| compound | space group | theory | result |
|---|---|---|---|
| ScInS3 | No. 156 | the study of doping limits (r²SCAN+rVV10, against HSE06's band edges) | p-type dopability limit above the valence band edge 0.55 eV; n-type Fermi-level limit below E_C 0.23 eV |
| Sc2O2(SO3) | P21/c | the study of doping limits (r²SCAN, against HSE06's band edges) | p-type dopability limit above the valence band edge 1.40 eV |
| Ba2PCl | No. 166 | the study of doping limits (r²SCAN, against HSE06's band edges) | p-type dopability limit above the valence band edge 0.78 eV; n-type Fermi-level limit below E_C -0.692 eV |
| In2TeS | No. 187 | the study of doping limits (r²SCAN+rVV10, against HSE06's band edges) | p-type dopability limit above the valence band edge -0.31 eV |
| CuZn3InS5 | No. 1 | the study of doping limits (r²SCAN, against HSE06's band edges) | p-type dopability limit above the valence band edge 0.48 eV; n-type Fermi-level limit below E_C 0.511 eV |
| MgSnP2 | I-42d | the study of doping limits (r²SCAN+rVV10, against HSE06's band edges) | p-type dopability limit above the valence band edge 0.65 eV; n-type Fermi-level limit below E_C 0.244 eV |
| AgZnGaSe3 | No. 20 | the study of doping limits (r²SCAN+rVV10, against HSE06's band edges) | p-type dopability limit above the valence band edge 0.27 eV; n-type Fermi-level limit below E_C 0.522 eV |
| Cd4TeS3 | No. 121 | the study of doping limits (r²SCAN+rVV10, against HSE06's band edges) | p-type dopability limit above the valence band edge 0.04 eV; n-type Fermi-level limit below E_C -0.73 eV; larger of the doping-limit offsets E_C − E_lim(n) and E_lim(p) − E_V 0.04 eV |
| Sn2GeO6 | No. 136 | the study of doping limits (r²SCAN, against HSE06's band edges) | p-type dopability limit above the valence band edge 0.74 eV; n-type Fermi-level limit below E_C -2.00 eV |
| CdZn4S5 | I-4 | the study of doping limits (r²SCAN, against HSE06's band edges) | p-type dopability limit above the valence band edge -0.24 eV; n-type Fermi-level limit below E_C 0.00 eV |
| Ga2SnTe | I-42d | the study of doping limits (r²SCAN+rVV10, against HSE06's band edges) | p-type dopability limit above the valence band edge -0.16 eV; n-type Fermi-level limit below E_C 0.17 eV |
| PbSb2Te4 | No. 166 | the study of doping limits (r²SCAN+rVV10, against HSE06's band edges) | p-type dopability limit above the valence band edge -0.08 eV; n-type Fermi-level limit below E_C 0.38 eV |
| Ca2Te3O8 | No. 15 | the study of doping limits (r²SCAN, against HSE06's band edges) | p-type dopability limit above the valence band edge 1.38 eV; n-type Fermi-level limit below E_C 1.53 eV |
| Mg2SnGeN4 | Pc | the study of doping limits (r²SCAN, against HSE06's band edges) | p-type dopability limit above the valence band edge 1.18 eV; n-type Fermi-level limit below E_C 0.17 eV; larger of the doping-limit offsets E_C − E_lim(n) and E_lim(p) − E_V 1.18 eV |
| CdIn2GeN4 | Pmn21 | the study of doping limits (r²SCAN, against HSE06's band edges) | p-type dopability limit above the valence band edge 2.20 eV; n-type Fermi-level limit below E_C -1.68 eV; larger of the doping-limit offsets E_C − E_lim(n) and E_lim(p) − E_V 2.20 eV |
| rock-salt baria | - | the study of doping limits (r²SCAN, against HSE06's band edges) | p-type dopability limit above the valence band edge 0.30 eV; n-type Fermi-level limit below E_C -0.73 eV |
| N2S3O2 | No. 15 | the study of doping limits (r²SCAN+rVV10, against HSE06's band edges) | p-type dopability limit above the valence band edge -0.23 eV |
| In3GaO6 | Ia-3 | the study of doping limits (r²SCAN, against HSE06's band edges) | p-type dopability limit above the valence band edge 1.01 eV; n-type Fermi-level limit below E_C -1.63 eV |
| ZnAlAsSe | R3m | the study of doping limits (r²SCAN, against HSE06's band edges) | p-type dopability limit above the valence band edge 0.37 eV; n-type Fermi-level limit below E_C 0.44 eV; larger of the doping-limit offsets E_C − E_lim(n) and E_lim(p) − E_V 0.44 eV |
| Sc3InS6 | No. 15 | the study of doping limits (r²SCAN, against HSE06's band edges) | p-type dopability limit above the valence band edge 0.85 eV; n-type Fermi-level limit below E_C 0.038 eV |
| δ-tantalum oxide nitride | - | the study of doping limits (r²SCAN+rVV10, against HSE06's band edges) | p-type dopability limit above the valence band edge 2.39 eV; n-type Fermi-level limit below E_C -0.18 eV |
| CuAu-type copper thiogallate | - | the study of doping limits (r²SCAN, against HSE06's band edges) | p-type dopability limit above the valence band edge -0.30 eV; n-type Fermi-level limit below E_C 0.416 eV |
| SrGaAlTe4 | No. 23 | the study of doping limits (r²SCAN+rVV10, against HSE06's band edges) | p-type dopability limit above the valence band edge 0.26 eV; n-type Fermi-level limit below E_C -0.09 eV |
| BaCa2Ti2O7 | No. 139 | the study of doping limits (r²SCAN, against HSE06's band edges) | p-type dopability limit above the valence band edge 1.18 eV |